Simulation summary

When cubic boron nitride (uniaxial strain ε = +1.2% along [111]) is calculated with HSE06+BSE, the refractive index at 589 nm with excitons is 2.243. In experiments on unstrained BN (zincblende, F-43m), the refractive index is 2.1.
When Pd₃CuW₂ in Pmm2 is calculated with EAM (force field), the lowest optical phonon at the zone centre (negative if imaginary) is -25.63 cm⁻¹.
We ran BEEF-vdW on Ga₂In₂YN₅ in Imm2 and found that its hole mass (harmonic mean over directions) is 0.569 m_e.
We ran Stillinger-Weber (force field) on ordered Hg₀.₅Zn₀.₅S in P3m1 and found that its lowest optical phonon at the zone centre (negative if imaginary) is 42.75 cm⁻¹.
We ran DFT-HSE06 on rock-salt PbTe in Fm-3m (+2.4% uniaxial strain along [111]) and found that its theoretical band gap is 0.97 eV. Experiment gives unstrained PbTe (cubic, Fm-3m) a band gap of 0.29 eV (300 K).
We ran DFT-PBEsol on Zr2IrNi3 in R-3m and found that its volume is 14.2 Å³ per atom.
When AuIrTa in Imm2 is calculated with DFT-PBEsol, the lowest optical phonon at the zone centre (negative if imaginary) is 98.19 cm⁻¹.
When Ga₃AuSc₂ in P3m1 is calculated with DFT-HSE06, the density of states within about 0.2 eV of the Fermi level is 0.178 states/eV per atom, the shear modulus (Hill average) is 61.33 GPa, the Young's modulus (Hill average) is 151.6 GPa, the elastic constant C11 is 191.4 GPa, the elastic constant C12 is 85.43 GPa and the elastic constant C13 is 45.01 GPa.